{"formula": "cesium aluminate", "sg": "I4₁/amd", "xc": "HSE06+BSE", "refractive index at 589 nm with excitons": 1.846}